Calculated properties

Ag8MnSe6 (Pmn21) by r2SCAN -> mean Bader charge (Ag) 0.31 e, mean Bader charge (Mn) 1.08 e, mean Bader charge (Se) -0.59 e
C₄H₁₂I₄PtS₂ (P2₁/c, #14) by r2SCAN+rVV10 -> mean Bader charge (Pt) 0.24 e, mean Bader charge (C) -0.17 e, mean Bader charge (H) 0.08 e, mean Bader charge (S) 0.16 e, mean Bader charge (I) -0.22 e
FeZr₆Cl₁₄ (Cmce, #64) by r2SCAN+rVV10 -> electrons per atom (filled shells, Fe 3d) 6.8, band centre from the valence band top (filled shells, Fe 3d) -1.71 eV, electrons per atom (filled shells, Zr 4d) 2.7, electrons per atom (filled shells, Cl 3p) 5.4, band centre from the valence band top (filled shells, Cl 3p) -4.28 eV
Ca3Fe2Si3O12 (Ia-3d) by r2SCAN+U -> distance to the next valence band of its spin 0.00 eV
C₈H₁₄N₂O₇S₂ (P2/c, #13) by r2SCAN+rVV10 shifted to the HSE06 gap -> refractive index at long wavelengths 1.68, electronic permittivity 2.83, refractive index at 589 nm 1.71, birefringence at long wavelengths 0.132, birefringence at 589 nm 0.141, Abbe number 31
CaTi2O2(PO4)2 (Fdd2) by HSE06 -> calculated least direct gap 4.36 eV, calculated band gap with spin-orbit coupling 4.35 eV
ScMg₄Pd₅ (P4/mmm, #123) by r2SCAN -> unscreened plasma energy of free electrons 5.85 eV, least unscreened plasma energy over polarisations 5.12 eV, lowest plasmon 13.09 eV, plasmonic quality −ε1/ε2 at 633 nm 0.83, sunlight absorbed by an opaque piece 29 %, daylight through a 10 nm film 39 %
FrVS₃ (P-1, #2) by r2SCAN+rVV10 -> distance to the next valence band of its spin 0.25 eV